Calculated properties

At the r²SCAN+rVV10 level, layered hexagonal (held flat) Al0.75Sc0.25N with B on 8.33% of the cation sites (clamped to the wurtzite phase's (0001) plane at +3% biaxial strain, one quasi-random Al32Sc12B4N48 cell) shows an ECN of Al of 4.1, an average first-shell bond length of Al of 1.933 angstrom, an ECN of B of 2.9, an average first-shell bond length of B of 1.550 angstrom, an ECN of Sc of 4.6 and an average first-shell bond length of Sc of 2.101 angstrom.
At the rev-vdW-DF2 level, CH3CC on the (110) surface of tungsten shows a shortest adsorbate-to-substrate C–W bond distance of 2.01 angstrom, a maximum C-C bond length within the adsorbate of 1.52 angstrom and a d_C–H of the adsorbed species of 1.10 angstrom.
According to r²SCAN + T-matrix and Boltzmann transport, Sn on Si's site in 4H-SiC (P63mc) (4H polytype, hexagonal (h) Si site, neutral, 1e20 defects/cm³, averaged over directions) (remark: this method missed its lab check) has a lattice thermal conductivity at 300 K with a boundary scattering length of 20 nm of 25.8 W/mK, a lattice thermal conductivity at 300 K with a boundary scattering length of 100 nm of 54.9 W/mK and a lattice thermal conductivity at 300 K with a boundary scattering length of 1000 nm of 88.6 W/mK.
At the PBE0-D3(BJ)/SMD//B3LYP-D4 level, the reaction producing In(OH)2(NH2)(H2O) plus InF(OH)2(H2O) from In(OH)2(NHInF(OH)(H2O))(H2O) and H2O in aqueous medium (undissociated molecules at 1 mol/L in pure water, no explicit solvent) (remark: checked against only a few measurements) shows a reaction Gibbs energy Δ_rG at 25 °C of 12.4 kJ mol⁻¹.
At the r²SCAN + SOC + Boltzmann transport with a constant mean free path level, the zirconium molybdenum phosphide ZrMoP (P-62m) (r2SCAN structure) (remark: not checked against measurements) shows a three-axis-averaged transverse orbital Δρ/ρ(0) at Bℓ = 100 T nm (ℓ the mean free path) of 3.2 %, a three-axis-averaged transverse orbital Δρ/ρ(0) at Bℓ = 1000 T nm (ℓ the mean free path) of 74 %, an orbital Δρ/ρ (B ∥ I, three-axis average, Bℓ = 100 T nm) of 1.6 % and an orbital Δρ/ρ (B ∥ I, three-axis average, Bℓ = 1000 T nm) of 30 %.
At the scalar-relativistic Hartree-Fock level, a free pair of neutral scandium and platinum atoms (lowest electronic state found, head-on collision, by centre-of-mass energy) (remark: not checked against measurements; lacks spin-orbit coupling, which matters here) shows a closest-approach distance at 1 eV of 1.856 angstrom, a closest-approach distance at 3 eV of 1.752 angstrom, a closest-approach distance at 10 eV of 1.550 angstrom, a closest-approach distance at 30 eV of 1.334 angstrom and a closest-approach distance at 100 eV of 1.081 angstrom.
At the DD-PBE0 level, N_O in a-InGaZnO4 (cooling rate 270 K/ps) (at an O site originally bonded to Ga at 1.88 Å, In at 2.08 Å, Zn at 2.28 Å, In at 2.36 Å, Fermi level at the conduction band minimum, against ½N2 and ½O2) (remark: a learned potential made the glass; not checked against measurements, and a related check on crystals missed; one site in one model; includes a lasting rearrangement of the glass) shows a charged-state formation energy (q = +1) of 6.38 eV.
At the r²SCAN+rVV10 level, the reaction Si-N + NH3 → Si-NH2 + H-N of one molecule with one Si-N bond in amorphous SiCN:H dielectric whose H atomic fraction is 39% (represented by Si36N22C28H54) (at one 1.77 Å bond picked as typical, with the attacked Si bonded to 1 N and 3 C, and the leaving N to 3 Si at angles of 113° and 119° to the bond, with the molecule beside it, before it reacts) (remark: the glass is a bond-switching model) shows a net Bader charge of the silicon atom under attack of 2.87 e, a partial charge (Bader) on the leaving N of -2.33 e, a QTAIM charge of the molecule's N atom of -1.18 e and a Bader charge on the transferred H atom of 0.41 e.